First-principles data

1. AgAsCo [Pm]: r2SCAN+rVV10 net magnetic moment 0.09 μB/atom
2. Co3La2Ni7 [Pmma]: r2SCAN bulk modulus 135 GPa
3. manganese gallium nitride (Mn3GaN) [Cmcm]: r2SCAN calculated band gap 0.00 eV
4. AlLiMn3O8 [R-3m], (02-21) surface plane: r2SCAN (remark: may be polar) surface energy 1.37 J/m2
5. Li2CoO2 [Ibca], element: Li: r2SCAN+U mean binding energy of the Li 3.34 eV, mean voltage for removing all the Li 3.34 V, swelling with the Li, against the emptied crystal 6.0 %, energy above rivals with all the Li removed 379 meV per atom, specific energy as a cathode for Li 1708 Wh/kg
6. MgB4O7 [Iba2]: HSE06 calculated least direct gap 7.28 eV
7. DyHfYb [P4/nmm]: r2SCAN density 10.16 g/cm³, states at Fermi level 1.06 per eV per atom
8. GaSn7Tl [P-43m]: r2SCAN+rVV10 bulk modulus 43 GPa
9. rubidium auride (RbAu) [Cmcm], (010) surface plane: r2SCAN ionization energy 2.26 eV
10. CuFeO5Sc2 [P-6m2]: r2SCAN+U lead of parallel spins over the best other order -234.7 meV per magnetic atom
11. Y2Si5 [P-1]: r2SCAN volume 20.1 Å³/atom
12. FeHfNS2 [I4/mmm]: r2SCAN+rVV10 volume 15.6 Å³/atom
13. CuO6Sr2Ta [Fm-3m]: r2SCAN net magnetic moment 0.00 μB/atom
14. Co2Rh [Pnma], (203) surface: r2SCAN surface energy 2.25 J/m2
15. AlCaSn5 [R3m]: r2SCAN formation energy -0.13 eV/atom
16. ZnNi3O4 [R-3m]: r2SCAN+U largest atomic moment 1.67 μB, magnetisation 0.00 T, lead of parallel spins over the best other order -75 meV per magnetic atom
17. Ag24Au5 [I-43m]: r2SCAN formation energy 0.05 eV/atom
18. dicalcium hexaborate (Ca2B6O11) [P4bm], (201) surface plane: r2SCAN surface energy 0.87 J/m2
19. Cu2RuO5 [P-1]: r2SCAN net magnetic moment 0.01 μB/atom
20. Co3MnO4 [Pmn21]: r2SCAN+U (remark: the magnetic order is undecided) net magnetic moment 0.00 μB/atom
21. AuLaS [C2/m]: r2SCAN+rVV10 volume 24.7 Å³/atom
22. BeFe4SiV2 [R-3m]: r2SCAN net magnetic moment 0.00 μB/atom
23. MgNiO2 [R-3m]: r2SCAN+U volume 9.2 Å³/atom
24. bismuth ferrite (BiFeO3) [P63cm]: r2SCAN+rVV10 formation energy -1.44 eV/atom
25. L10 iron platinum, double counting: fixed, bands: r2scan, kelvin: 600: r2SCAN+DMFT at 600 K with a fixed double counting magnetic ions' share of the states at the poorer edge of the gap by DMFT, taken as 0 if there is no gap or a wide band sets it 0.00 %, mean lasting moment of the Fe atoms by DMFT 2.51 μB
26. Al2B2N4OZn [P21]: r2SCAN volume 9.7 Å³/atom
27. Co3Cu2H3 [I4/mmm]: r2SCAN volume 7.9 Å³/atom
28. silicon tetrafluoride (SiF4) [I-43m], (310) surface plane: r2SCAN+D4 surface energy 0.11 J/m2
29. Ag3LaZn5 [Pnma], spin-paired calculation: r2SCAN volume 18.4 Å³/atom
30. C10CaMg8N20Tc [P-3m1], (01-12) surface plane: r2SCAN surface energy 0.75 J/m2
31. HfO5Sr3 [P-1]: r2SCAN density 6.06 g/cm³, energy above competing phases 53 meV/atom, cohesive energy 6.18 eV/atom
32. As7Rh3Zn9 [P1], spin-paired calculation: r2SCAN+rVV10 formation energy -0.22 eV/atom